crystal	symmetry	case	theory	remark	result	experimental value
hexagonal delafossite ScCuO$_{2}$	-	-3% uniaxial deformation along [1$\bar{1}$00]	r²SCAN	-	strain energy 6.804 meV atom⁻¹; axial stress under uniaxial loading (tensile positive) -5.701 GPa	-
Pt$_{3}$Ag	C2/m, no. 12	-	HSEsol	-	N(E) within ~0.4 eV of E$_{F}$ 0.711 states/eV per atom	-
Cu$_{2}$HgSiSeTe$_{3}$	Cm, no. 8	-	r²SCAN	without LO-TO splitting	top zone-centre optical mode 369 cm⁻¹	-
SnPbSi$_{2}$O$_{8}$	Cmmm, no. 65	-	r²SCAN	-	density 6.875 g/cm3; mean nearest-neighbor separation 1.841 angstrom; a 6.326 angstrom; unit-cell edge length b 6.514 angstrom; c 5.979 angstrom; average nearest-neighbor distance at the 6-coordinate Pb site 2.120 angstrom	-
Ni$_{2}$Cu$_{2}$Al	I4/mmm, no. 139	biaxially strained by -2% in the (001) plane	PET-OMat-S (machine-learned potential)	-	average volume per atom 11.7 A^3/atom	-
Sc$_{4}$La$_{3}$GaO$_{12}$	P$\bar{1}$, no. 2	-	r²SCAN	without LO-TO splitting	top zone-centre optical mode 695 cm⁻¹	-
ZrSSe	P3m1	-	HSE12s	-	theoretical band-gap energy 1.34 eV	ZrSSe (P-3m1): band gap = 1.46 eV (single crystal, n-type, approximate)
Ca$_{2}$La$_{2}$Ir	P4/mmm, no. 123	-	PET-OMat-S (machine-learned potential)	-	bulk modulus K 40 GPa	-